Calculated properties

Task: estimate the r²SCAN result for GdAuIn (P-62m).
Answer: electric field gradient Vzz at Gd -5.70 ×10²¹ V/m², EFG asymmetry (Gd) 0.96, magnitude of e²qQ/h at the Gd site 175 MHz, max. NQR freq. (Gd) 100 MHz, electric field gradient Vzz at In -5.72 ×10²¹ V/m² and EFG asymmetry (In) 0.18

Task: estimate the r²SCAN result for YCu2Zn4 (I4/mmm).
Answer: wavelength of the dip in reflectivity 520 nm and minimum reflectance of the dip 51 %

Q: What does r2SCAN+rVV10 give for C4H7NO2S (P212121)?
A: The avg. Bader charge (C) is 0.53 e, the avg. Bader charge (H) is 0.22 e, the avg. Bader charge (O) is -1.28 e, the avg. Bader charge (N) is -1.12 e and the avg. Bader charge (S) is 0.05 e.

Task: estimate the r²SCAN result for Ta2FeCoRh2Zn2 (P-4m2).
Answer: net spin moment 0.0 μ_B/atom